First-principles data

r2SCAN-D4/SMD//B3LYP-D4 gives the cleavage by aqueous OH⁻ of the P–O bond in the PSG cluster model PO(OH)2-OSi(OH)3 (3 further explicit waters, etchant at 1 mol/L, an alternative to the lowest path found, dissociative path) (remark: this method missed its lab check; rough, as a constrained structure stands in for a saddle) a Gibbs free energy barrier at 25 °C (largest rise from the reactants or any preceding minimum) of 131.4 kJ/mol.
RPBE//rev-vdW-DF2 gives C6H6(ads) on O-precovered Mo(110) with an O areal density of 10.7 × 10^14 cm⁻² (supercell area of 1.12 nm²) (remark: the same calculation in rev-vdW-DF2 missed its lab check on clean surfaces; the layer rearranges into a higher form than its reference, and a lower one may exist; the layer has a lower arrangement that the search missed) an E_ads (negative if bound) of 0.34 eV and a change in adsorption energy relative to the clean surface (positive = weaker binding) of 1.28 eV.
DLPNO-CCSD(T)/CBS//B3LYP-D4 plus ωB97M-V/SMD solvation gives the aqueous reaction HF + Si(NH2)2(SiH3)(NHSiH3) → SiH3(NH2) + SiF(NH2)2(SiH3) (undissociated molecules at 1 mol/L in pure water, no explicit solvent) (remark: checked against only a few measurements; the continuum hydrates HF too weakly) a G(products) − G(reactants) at 25 °C of -79.5 kJ/mol.
r2SCAN on r2SCAN+rVV10 geometries predicts that a surface Ge atom (bonded to H, Si and Ge, and to Al of the adsorbate; 0.2 Å above the adsorbate-free surface's top heavy atom) beside reacted AlMe3 (split into C2H6Al (on Ge) and CH3 (on Si)) on Si0.5Ge0.5(100)(2×1) surface with one hydrogen atom bonded to each end of every dimer (θ = 0.82 nm⁻²) (remark: one random arrangement of the alloy; other products may be lower) has a ground-state partial charge on Ge from Bader analysis of -0.25 e and a Bader charge on Ge in the core-hole state, including the charge of the hole of -0.50 e.
detailed balance with unit sticking on optB88-vdW//rev-vdW-DF2 predicts that Rh(MeCp)(chd) adsorbed on Rh(211) (chd: 1,3-cyclohexadiene) (remark: the same calculation in rev-vdW-DF2 missed its lab check on binding energies) has a log10 of the thermal desorption rate constant k_des in s⁻¹ at 200 °C of -14.2, a log10 of the thermal desorption rate constant k_des in s⁻¹ at 300 °C of -8.5 and a log10 of the thermal desorption rate constant k_des in s⁻¹ at 400 °C of -4.4.
ωB97M-V//r2SCAN+rVV10 predicts that RuCp2 adsorbed on bare MgO(100) (adsorbed as the whole molecule, 0.71 per square nanometre) (remark: not checked against measurements) has an adsorption energy E_ads (negative = exothermic) of -0.62 eV.
DFT-HSE06 predicts that interstitial H near the interface of amorphous Al2O3 on bixbyite In2O3(001) (7.3 Å into the bixbyite In2O3 from interface 1, bonded to 1 O at charge +1, bonded to 2 In at charge -1) (remark: one site in one model; one charge is only metastable; its depth differs with its charge; this method missed its lab check; includes rebonding) has a mass-weighted atomic displacement on charge capture or emission, ΔQ (+1/-1) of 6.9 amu^½ Å.
PBEsol ΔSCF on r2SCAN+rVV10 geometries gives a Si atom (in C4H12NSi; bonded to 2 C and N, and to O of the surface) of reacted SiMe2(NMe2)2 (split into C4H12NSi (on Al and O) and C2H6N (on Al)) on pristine α-Al2O3(0001) (θ = 0.73 nm⁻²) (remark: not checked against measurements; other products may be lower) a ΔBE(Si 2p3/2) relative to Si bound to 2 N and 2 C in BDMADMS vapor of 0.69 eV.
rev-vdW-DF2 gives the elementary step *Cp → *cyclo[CCHCHCHCH] + *H on the Co/Si termination of CoSi(100) (remark: this method missed its lab check; the barrier may be too low, as DFT didn't follow the whole path) a transition-state energy relative to the adsorbed reactant of 1.12 eV.
ωB97X-D3(BJ) gives gaseous RuOI⁻ (quintet, anion of: iodooxoruthenium) an E_ZPE of 0.075 eV.
harmonic transition-state theory on RPBE//rev-vdW-DF2 gives the reaction Al(C2H5)2(acac)* → Al(C2H5)(acac)* + C2H5* on Al/Sc-terminated Al3Sc(111) (acac: acetylacetonate) (remark: the reactant is unbound in this method, so this means little) a log₁₀ of the forward rate constant k_f (s⁻¹) at 200 °C of 1.2, a log₁₀ of the forward rate constant k_f (s⁻¹) at 300 °C of 3.3 and a log₁₀ of the forward rate constant k_f (s⁻¹) at 400 °C of 4.8.
r2SCAN+rVV10 gives Ag_5 cluster on the clean m-HfO2(-111) surface (not reacted with the substrate) (remark: this method missed its lab check; the heaped form may be barely stable, or a saddle) an energy of the heaped or upright form less the flat-lying form of 0.33 eV.
ωB97M-V//ωB97X-D3(BJ) predicts that the entrance-channel complex of the gas-phase GaF3 + SiH4 → Ga(SiH3)F2 + HF silylation (singlet spin state) (remark: not checked against measurements) has a H_rel (298 K, separated reactants as zero) of -30.0 kJ/mol.
HISS gives amorphous indium gallium oxide (1:1 In:Ga) with one O replaced by N (parent site O, CN = 4: Ga (2.02 Å), In (2.09, 2.17, 2.33 Å)) (remark: a learned potential made the glass; not checked against measurements, and a related check on crystals missed; one site in one model) a (-/+) level's depth below the conduction band minimum of 1.91 eV and a (-/+) level relative to the valence band maximum of 1.87 eV.
rev-vdW-DF2 gives CH3C(N)NH2(a) → CH3C(N)NH(a) + H(a) on the Co(0001) facet a N-H separation at the saddle point for the dissociating bond of 1.45 angstrom, a magnitude of the imaginary frequency at the transition state in the rigid-slab approximation of 1275 cm^-1, a net charge on the adsorbate at the saddle point (Bader partitioning) of -0.77 e and a zero-point energy correction to the forward activation energy of -0.22 eV.
a collision-limit estimate on CCSD(T)//PBE0-D3(BJ) predicts that the gas-phase reaction Pd(allyl)(hfac) → Pd(allyl) + hfac (hfac: hexafluoroacetylacetonato) (remark: not checked against measurements) has a log10 k_∞ (s⁻¹), upper bound, 200 °C of -27.0, a log10 k_∞ (s⁻¹), upper bound, 300 °C of -18.5 and a log10 k_∞ (s⁻¹), upper bound, 400 °C of -12.5.